Calculated properties

Crystal & System & Functional & Remark & E$_{tot}$ − E$_{tot}$(AbC AcB stacking) [meV per unit cell] & Vertical distance between the nearest atomic planes of adjacent layers [Å] \\
\hline
2L HfSe$_2$ (antiparallel, AbC CbA) & bottom-up stacking notation, uppercase anions & LDA & not checked against measurements & 58.45 & 3.501 \\